First-principles data

- BaSrMgIn [F-43m], Zn substituting for Mg, 1 in 8: r²SCAN+SOC (remark: doubtful: it includes the strain energy of another functional's geometry) substitution energy E_sub -0.20 eV
- NiAs-type AlAs [P63/mmc], Hg substituting for Al, 1 in 18: MACE-MPA-0 (machine-learned potential) substitution energy E_sub 1.61 eV
- La4RhIn [C2/c], Cd substituting for In, 1 in 4: hybrid DFT (HSE06) substitution energy E_sub 0.66 eV
- Sc-Ru-Ni-Zn compound ScRuNiZn [F-43m, No. 216], La replacing Sc (La_Sc), 1 of 8 replaced: mBEEF (remark: doubtful: it includes the strain energy of another functional's geometry) substitution energy E_sub 1.38 eV
- RbVN2 [Fd-3m], C substituting for N, 1 in 16: DFT (r2SCAN) (remark: doubtful: the cell's symmetry or starting geometry may have kept it from a lower structure) substitution energy E_sub 3.34 eV
- Mg-Pd-Ga compound MgPd2Ga [P63/mmc, No. 194], Al replacing Ga (Al_Ga), 1 of 8 replaced: AM05 (remark: doubtful: it includes the strain energy of another functional's geometry) substitution energy E_sub -0.19 eV
- D019 WCo3 [P63/mmc], V substituting for Co, 1 in 18: PET-OMat-S (machine-learned potential) substitution energy E_sub 0.63 eV
- Ba2IrZnO6 (barium iridium zinc oxide) [Fm-3m, No. 225], Cl replacing O (Cl_O), 1 of 18 replaced: SevenNet-l3i5+D3(BJ) (machine-learned potential) (remark: not the ground state) substitution energy E_sub 1.12 eV
- Ba-Cu-Ga compound Ba2CuGa7 [Cmm2, No. 35], Cd replacing Ga (Cd_Ga) (site 2 of 5), 1 of 21 replaced: hybrid DFT (HSE06) substitution energy E_sub 0.42 eV
- In4Al3PAs6 [R3m], Sn substituting for In (site 1 of 4), 1 in 12: hybrid DFT (HSE06) (remark: doubtful: it includes the strain energy of another functional's geometry) substitution energy E_sub 1.50 eV
- monazite-type LaAsO4 [P21/c], Ge substituting for As, 1 in 4: r²SCAN+D3(BJ) (remark: doubtful: it includes the strain energy of another functional's geometry) substitution energy E_sub 1.60 eV
- Ru2ZnO6 (ruthenium zinc oxide) [P42/mnm, No. 136], Ir replacing Ru (Ir_Ru), 1 of 8 replaced: vdW-DF2 (remark: doubtful: it includes the strain energy of another functional's geometry) substitution energy E_sub 0.95 eV